Simulation summary

formula  case  functional  remark  result
amorphous In-Ga-Zn-O (In:Ga:Zn = 5:1:3)  metal with a share of the trapped electrons at an O vacancy (charge 0)  HSE06 on r2SCAN geometries  such values missed their lab check, which had only other elements; a learned potential made the glass; some sites may ionize in a larger cell; some sites aren't minima in HSE06  absolute value of C_Q(¹¹⁵In), averaged over the 9 sites with 5-fold oxygen coordination 181 MHz
amorphous In-Ga-Zn-O (In:Ga:Zn = 1:2:1)  metal with a share of the trapped electrons at an O vacancy holding one H (charge -1; with two electrons trapped on metals)  HSE06 on r2SCAN geometries  such values missed their lab check, which had only other elements; a learned potential made the glass; some sites may ionize in a larger cell; some sites aren't minima in HSE06; some sites include a lasting rearrangement of the glass; most sites are probably less stable than at charge +1  absolute value of C_Q(¹¹⁵In), averaged over the 3 sites with 5-fold oxygen coordination 164 MHz